Calculated properties

hybrid DFT (HSE06) gives a vacancy–silicon defect pair (V(Al)–Si(Al)) in sapphire (Al₂O₃) (charge 0, spin 1, about C1 symmetry, nucleus: Al with 6 O at 1.80 to 2.07 Å, 1.94 Å from the atom with the most spin, mean of 2 alike) (remark: the isotropic part lacks core polarization) an isotropic ²⁷Al HFCC of -7.93 MHz and a ²⁷Al anisotropic hyperfine constant b (A∥ = a + 2b) of 0.68 MHz.